First-principles data

compound, space group, system, functional, remark, result
hexagonal gallium mononitride, -, "aluminum–vacancy defect pair (Al_Ga–v_Ga), charge -2, C1 symmetry, local vibrational mode: the 4th highest of 5 found about its light atoms, in a phonon gap", r2SCAN, -, share of the mode's kinetic energy (on the defect's Al) 0.52; share of the mode's kinetic energy (on an N 1.90 Å from the defect's Al) 0.08; share of the mode's kinetic energy (on a nearby Ga) 0.08; share of the mode's kinetic energy (on an N 1.92 Å from the defect's Al) 0.03; angle of the motion from the c axis (for the defect's Al) 81 degrees
interstitial oxygen close to the interface of SiO₂ with the (112̄0) face of 4H-SiC, -, "on the a-SiO₂ side, 0.6 Å from interface 1, bonds to Si: 2 at charge +2, 2 at charge -2", TASK, one site in one model; its rebonding leaves an atom further out short of a bond; the defect moves or rebonds away from this site; not converged with the cell's size; its depth differs with its charge; the same calculation in HSE06 missed its lab check, transition level above valence band of 4H-SiC (0/-2) 1.91 eV
4H-carborundum, -, "magnesium–fluorine defect pair (Mg_Si–Fᵢ), 4H polytype, charge -1, C1 but nearly Cs symmetry, local vibrational mode: the 3rd highest of 6 found about its light atoms, mostly of atoms other than the defect's F and Mg", HSE06 at r²SCAN's lattice, the structure changed as it relaxed; further local modes may be missing; may lie within the host's longitudinal optical band, harmonic wavenumber 985 cm-1
reaction Ni(CH2CHCH2)(Cp)* → Ni(CH2CCH2)(Cp)* + H* on Si-terminated NiSi2(111) precovered with 5.2 I per nm², -, simulation cell of 1.15 nm² in the surface plane, harmonic transition-state theory on RPBE//rev-vdW-DF2, "may be too fast, as any rise to the separated fragments isn't counted; the reactant is unbound in this method, so this means little", log10 of the forward rate constant in s⁻¹ (200 °C) 0.5; log10 of the forward rate constant in s⁻¹ (300 °C) 2.7; log10 of the forward rate constant in s⁻¹ (400 °C) 4.2
clean (010) face of β-Ga₂O₃, -, "reaction H2O → OH* + H* (dissociative adsorption), 1.37 nm² slab cell", HSE06-D3(BJ)//r²SCAN+rVV10, not checked against measurements, "adsorption energy before reaction (negative if bound) -1.65 eV; reaction energy (from the separated reactants to the product) -1.76 eV; reaction energy (from the separated reactants to the product, at the best site found) -2.60 eV"
ceria (ceric oxide), -, cerium-site potassium, HSE06, r2SCAN misplaces the host's 4f levels; the host's gap may be too narrow, transition level above valence band (+1/-1) 1.40 eV; transition level below conduction band (+1/-1) 2.23 eV; transition level above valence band (-1/-3) 1.49 eV; transition level below conduction band (-1/-3) 2.14 eV
a free-standing (001) film of 8 cation layers cut from tetragonal (P42/nmc) Hf0.5Zr0.5O2, -, "indexed on a 3.6 × 3.6 × 5.2 Å cell, Hf and Zr in alternate planes, with 2 H2O taken up on each face per 26 Å² cell", HSE06 on r²SCAN+rVV10 geometries, not checked against measurements; it may have no barrier to the lower form; only metastable, energy relative to the bulk monoclinic (P21/c) phase and free H2O at 0 K 147.3 meV per cation
"silanol-terminated SiO₂ (α-cristobalite, (101) face) with 4.9 single ≡Si–OH sites per nm²", -, "surface O atom (bonded to Si, and to Cu of the adsorbate; 0.3 Å below the adsorbate-free surface's top heavy atom) beside the adsorbed product of the step O-Cu(hfac)* + N2H4 → O-Cu(NHNH2)* + Hhfac (earlier: Cu(hfac)2 binds at O-H and loses hfac as Hhfac), at a coverage of 0.61/nm²", r²SCAN+rVV10, the product may have lower forms, bond length O-Si 1.61 Å; bond length O-Cu (to the adsorbate) 1.82 Å
Al(CH3CH(CH2)CH3)2(iPr-amd) adsorbed on Al/Cu-terminated η2-CuAl(001) (axes b < c < a), -, "iPr-amd: N,N'-diisopropylacetamidinate", optB88-vdW//rev-vdW-DF2, "the same calculation in rev-vdW-DF2 missed its lab check on binding energies; some starts fell apart, so it may be short-lived", harmonic free energy of adsorption at 10 Pa (200 °C) 0.08 eV; harmonic free energy of adsorption at 10 Pa (300 °C) 0.45 eV; harmonic free energy of adsorption at 10 Pa (400 °C) 0.81 eV
vapor-phase protonolysis Rh(C5H4Et)(CO)2 + N₂H₄ → Rh(NH₂NH)(CO)₂ + C5H5Et, -, EtCpH: 1-ethylcyclopentadiene, r²SCAN-D4//ωB97X-D3(BJ), the same calculation in ωB97M-V missed its lab check on activation energies, "activation enthalpy at 298 K (from separated reactants, singlet path) 88.0 kJ/mol"
single oxygen vacancy near the interface between (100)-oriented orthorhombic HfO₂ and the amorphous SiO₂ beneath it, -, "interface 2, 0.3 Å deep in orthorhombic HfO₂, 2 bonds to Hf and 1 to Si", HISS, one site in one model; shallow levels aren't counted; the defect moves or rebonds away from this site, stable charge with the Fermi level at the VBM of orthorhombic HfO2 2 e; stable charge with the Fermi level at the CBM of orthorhombic HfO2 -2 e
additional Co atom in phosphosilicate glass (PSG) containing one P atom for every eight Si atoms, -, averaged over the lowest-energy site in each cell, r2SCAN, not checked against measurements; the glass is a bond-switching model, transition level above valence band (+2/+1) 2.00 eV; transition level above valence band (+1/0) 3.40 eV; transition level above valence band (0/-1) 4.26 eV
gaseous Sc(OEt)3, -, name: triethoxoscandium, G0W0@ωB97X-D3(BJ)//ωB97X-D3(BJ), not checked against measurements, "binding energy of occupied level 1 (counted from the highest, with levels of like energy grouped) 9.5 eV; binding energy of occupied level 2 (counted from the highest, with levels of like energy grouped) 9.9 eV; binding energy of occupied level 3 (counted from the highest, with levels of like energy grouped) 10.2 eV; binding energy of occupied level 4 (counted from the highest, with levels of like energy grouped) 13.1 eV; binding energy of occupied level 5 (counted from the highest, with levels of like energy grouped) 13.4 eV; binding energy of occupied level 6 (counted from the highest, with levels of like energy grouped) 14.0 eV"
rhodium aluminide, "Pm3̄m, #221", "aluminum-site antimony, Δμ_i ≤ 0 and vacancy E_f ≥ 0 as the only bounds on the rich limits, no limits from other compounds", r2SCAN, not checked against measurements, "solution energy (Rh-rich, Sb from bulk Sb) 1.30 eV; solution energy (Al-rich, Sb from bulk Sb) 3.08 eV"
bulk diffusion of H in Cu, -, -, RPBE, the same calculation in r2SCAN missed its lab check, activation energy including any defect formation 0.31 eV
"a-Si₃N₄ with F and NH in a rearranged structure, after N → 3 F exchange at 5.2 N per nm²", -, lateral cell area of 1.16 nm², r²SCAN+rVV10, "a rebuilt layer, which a real surface needn't reach; one patch of a glass that a learned potential made", number of broken back bonds in the cell 5